We ran DFT-HSE06 on the (11-20) surface of Ba2IrNiZn6 [R-3m] (9.9 Å film) and found that its average DOS within approximately ±0.2 eV of the Fermi level is 0.360 states/eV per atom.
We ran DFT-PBEsol on monoclinic Co7Ge3 [C2/m, no. 12] and found that its average DOS within approximately ±0.2 eV of the Fermi level is 1.081 states/eV per atom, its spin polarization near EF is -19.47 %, its modulus of rigidity (Hill average) is 88.26 GPa, its Young's modulus (Voigt–Reuss–Hill average) is 233.3 GPa, its highest spin moment of any atom is 0.968 μ_B and its isotropic Poisson ratio (VRH) is 0.322.
We ran DFT-PBEsol on the (010) surface of Zr5In [Cmmm] (13.6 Å film) and found that its average DOS within approximately ±0.2 eV of the Fermi level is 1.402 states/eV per atom.
When rhombohedral Au2SnSb [R-3m, no. 166] is calculated with SOGGA, the average DOS within approximately ±0.2 eV of the Fermi level is 0.472 states/eV per atom and the average Fermi velocity is 9.987 10⁵ m/s.